Computed values

Q: What does PBE give for a (010)-oriented surface of Co3NiCu (#44) (3.5 Å film)?
A: The density of states within about 0.2 eV of the Fermi level is 1.340 states/eV per atom, the spin polarisation near the Fermi level is -75.78 % and the largest spin moment on one atom is 1.841 μB.

Task: estimate the r2SCAN result for Mg2Cd2HgSSe4 (#6).
Answer: hole mass (harmonic mean over directions) 0.310 m_e

Task: estimate the PET-OMat-S (machine-learned potential) result for In2S2Se (#5).
Answer: bulk modulus 64 GPa

Task: estimate the PBEsol result for a bismuth atom occupying a cadmium lattice site (BiCd) (site 2 of 3) in Cd3Zn3S4Se2 (#156) (1 in 9).
Answer: lattice constant a 3.997 Å, lattice constant c 20.28 Å, mean distance from the doped site to its 4 nearest neighbours 2.791 Å and change in volume per atom 1.660 %